Q: What does r2SCAN meta-GGA give for La12Co5Bi (space group Immm)?
A: The N(EF) including spin-orbit coupling is 0.78 per eV per atom.

Q: What does r2SCAN meta-GGA give for Rb2YOsO6 (space group Fm-3m, cubic)?
A: The N(EF) including spin-orbit coupling is 0.34 per eV per atom and the atomisation energy per atom including spin-orbit effects is 5.14 eV per atom.

Task: estimate the r2SCAN meta-GGA result for LaIr2Sn2 (space group P4/nmm, tetragonal).
Answer: N(EF) including spin-orbit coupling 0.54 per eV per atom

Q: What does r2SCAN meta-GGA give for Mg2MnPd4Sb (space group R-3m)?
A: The N(EF) including spin-orbit coupling is 0.29 per eV per atom.